Calculated properties

Task: estimate the r²SCAN ΔSCF on r²SCAN+rVV10 geometries result for a Br atom (in AlBr; bonded to Al) of the adsorbed product of the step O-H* + O-AlBr2* → (O)2AlBr* + HBr (earlier: AlBr3 monomer binds at O-H and loses Br as HBr) on amorphous SiO2 surface at a coverage of 4.1 OH per nm² (adsorbed at an areal density of 0.69/nm²) (remark: not checked against measurements; one small patch, and a learned potential made the glass; the surface is metastable, as it has a lower form; the product may have lower forms).
Answer: ΔBE(Br 3d5/2) vs. Br bonded to Al in AlBr3(g) -1.32 eV, ΔBE_initial(Br 3d5/2) vs. Br bonded to Al in AlBr3(g) -0.84 eV and final-state contribution to the Br 3d5/2 core-level shift relative to Br bonded to Al in gas-phase AlBr3 -0.48 eV

Task: estimate the PBEsol ΔSCF on r²SCAN+rVV10 geometries result for a Br atom (bonded to Hf of the surface; accepting an H bond from O) of reacted SiBr4 (split into Br3Si (on O) and Br (on Hf)) on amorphous HfO2 with 6.7 OH per nm² (coverage 0.84 per nm²) (remark: not checked against measurements; one small patch, and a learned potential made the glass; other products may be lower).
Answer: ΔBE(Br 3d5/2) vs. Br bonded to Si in SiBr4(g) -3.70 eV